Computed values

- rhombohedral MoS₂, ultrathin sheet, 3-layer: HSE06 hybrid DFT computed direct gap Eg,dir 2.272 eV
- θ-Al₂O₃ [C2/m, no. 12]: HSE06@PBE computed direct gap Eg,dir 6.567 eV; vs observed: Al2O3 (α, R-3c): band gap = 8.8 eV (direct)
- tetragonal Pb₃S₂Se [I4/mmm, no. 139], (110)-oriented surface, 9.0 Å thick: PBE0@PBE computed direct gap Eg,dir 1.976 eV
- rhombohedral NaNCO [R3m, no. 160], (11-20)-oriented surface, 3.5 Å thick: DFT (PBE) computed direct gap Eg,dir 5.028 eV